At the r2SCAN+rVV10 with HSE06 band edges level, Pm-3m LaPd3(100) on P21/c Ag2SiS3(001) (remark: this method failed a lab check: a barrier's change between two metals on one substrate) shows an n-SBH of 0.961 eV and a p-SBH of 1.55 eV. According to r2SCAN+rVV10, BiBrTe on PtTeS has a binding energy per unit area of 13.8 meV/Å², a vertical distance between the layers of 3.36 angstrom and an interlayer dipole step of -0.307 eV. According to r2SCAN+rVV10 with HSE06 band edges, the Pmmn TaNi3 (010)/R-3m LaCuO2 (11-20) interface (remark: this method failed a lab check: a barrier's change between two metals on one substrate) has an n-SBH of 1.01 eV and a p-SBH of 2.80 eV. At the r2SCAN+rVV10 level, Im-3m niobium (110) on a P6422 tantalum disilicide (10-10) substrate shows a separation work of 4.68 J m⁻², a d_min (film–substrate) of 2.50 angstrom and a work function of the film minus that of the substrate of 0.171 eV.